Computed values

Formula; System; Method; Remark; Lower bound on the orders of magnitude by which uptake is faster on Ru(0001) than on SiO2 at 150 °C; Upper end of the range of log10(rate on Ru(0001) / rate on SiO2) for uptake at 150 °C
clean (0001) surface of ruthenium in comparison with amorphous SiO2 bearing 4.1 OH per square nanometer; "initial uptake of (2,4-dimethylpentadienyl)(ethylcyclopentadienyl)ruthenium after the inhibitor butanal (100 Pa; a full layer wherever it stays), p_precursor = 10 Pa"; transition-state theory on rev-vdW-DF2//r2SCAN+rVV10 (no better than guessing on published processes); "this method missed its lab check on sticking probabilities; first steps on ideal surfaces, not a film's selectivity; one patch of a glass that a learned potential made; the limits are for a further step that takes 1 s or no time; the slab has a lower form; this approach missed its lab check on selectivity; uptake on Ru(0001) may be too high; uptake on SiO2 is rough"; -13.1; -3.7